NiRuSc₂ in P4/mmm, substitutional Cu impurity at the Ni site, substituted fraction x = 1/8 by rVV10 -> density of states within about 0.4 eV of the Fermi energy 0.479 states/eV per atom
Al₄As₄GaP in Imm2 by DFT (PBEsol) -> lowest zone-center optical phonon frequency (negative if imaginary) 73.37 cm⁻¹
Ca₅O₆Zn in C2/m, substitutional Na impurity at the Ca site (site 3 of 3), substituted fraction x = 1/20 by HSE06 hybrid DFT -> calculated widest gap in the density of states around EF 4.955 eV, calculated occupied-unoccupied gap 0.000 eV, net spin magnetisation per cell 1 μB, maximum local spin moment 0.134 μB
(001)-oriented rhodium diarsenide surface in P2₁/c, slab thickness = 8.4 Å by DFT (PBEsol) -> surface energy 1.2 J m-2
CrMo₄Ta₃ in P4/mmm by HSE06 hybrid DFT -> density of states within about 0.2 eV of the Fermi energy 0.417 states/eV per atom
AlAs₂In₅Sb₄ in Pm, neutral vacant In site (site 4 of 5), 24-site supercell, all Δμ = 0 relative to the elemental phases by r2SCAN meta-GGA (remark: doubtful) -> formation enthalpy 3.4 eV
Ag₃NbSe₂Te₂ in Cmm2, substitutional Cd impurity at the Ag site (site 2 of 2), substituted fraction x = 1/12 by r2SCAN meta-GGA -> unit-cell edge length a 8.764 Å, b lattice parameter 9.294 Å, lattice parameter c 6.269 Å, mean distance between the dopant and its 4 nearest neighbours 2.730 Å, per-atom volume change ΔV/V0 1.652 %
F₈Ge₂V in C2/m by N12 -> calculated widest gap in the density of states around EF 0.643 eV, calculated occupied-unoccupied gap 0.553 eV
Al₂Pd₉V in P4/mmm, substitutional In impurity at the Pd site (site 1 of 4), substituted fraction x = 1/36 by r2SCAN meta-GGA -> density of states within about 0.4 eV of the Fermi energy 0.612 states/eV per atom, degree of spin polarisation around EF 21.97 %, net spin magnetisation per cell 5.036 μB, maximum local spin moment 1.603 μB
(001)-oriented PbSe₂Sn surface in Cmmm, slab thickness = 15.1 Å by HISS -> conduction band minimum below the vacuum level 3.6 eV
SbSe₃Te₄Y₈ in R3̄m by HISS -> density of states within about 0.4 eV of the Fermi energy 0.353 states/eV per atom
HHf₃O₈Sr₃ in I4/mcm, middle impurity pair by r2SCAN meta-GGA -> shortest H–H distance 4.097 Å